Computed values

Calculations on the (10-11) facet of Ir1 Rh4 (space group R-3m, No. 166) (4.6 Å thick) with r2SCAN yield a work function φ of 5.14 eV.
Calculations on Sc3IrGa3 (space group C2/m) with mBEEF yield an average DOS within approximately ±0.4 eV of the Fermi level of 0.656 states/eV per atom.
With r2SCAN, we obtain for the (010) facet of Au1 Mg3 Pd1 (space group Cmcm, No. 63) (7.9 Å thick) a calculated band-gap energy of 0.00 eV.
Calculations on a neutral Nb vacancy in F6 Fe1 Nb1 (space group Fm-3m, No. 225) (supercell size: 32 atoms) with r2SCAN (remark: doubtful: the result may have an error that comes from the set-up or the analysis) yield a highest spin moment of any atom of 3.784 Bohr magnetons.